gallium arsenide, Ir at an interstitial site, charge +2, spin 1/2, about Cs symmetry, nucleus: As with 1 Ir at 2.44 Å and 3 Ga at 2.48 Å, 2.44 Å from the atom with the most spin / PBEsol on HSE06 geometries (remark: the isotropic part lacks core polarization; in a test radical the isotropic part was over 25% off the all-electron value) / ⁷⁵As isotropic hfcc 99.6 MHz / axial component T of the As-75 hyperfine tensor (A∥ = a$_{iso}$ + 2T) 36.6 MHz